ScHfZr2(001) surface [Pnma, #62], slab thickness = 19.2 Å by v2-sregTM -> DOS within ~0.2 eV of E_F 0.953 states/eV per atom
Zr3Au(110) surface [P4/mmm, #123], slab thickness = 11.3 Å by DFT (LDA) -> DOS within ~0.2 eV of E_F 1.279 states/eV per atom
SnSb3Te6, iodine on the tellurium site (site 3 of 6) in a sheet, 1/12 substitution by BEEF-vdW (remark: doubtful) -> DOS within ~0.4 eV of E_F 0.352 states/eV per atom
Cs2SeF4Cl2 [I4/m, #87] by DFT (LDA) -> calculated VBM–CBM gap 3.04 eV